Si2CN4 (Aea2), interstitial K
functional: DD-RSH-CAM
remark: this charge state isn't settled
distance from the K atom to its nearest neighbour, N (charge -1): 2.57 Å
distance from the K atom to its nearest neighbour, N (charge -3): 2.67 Å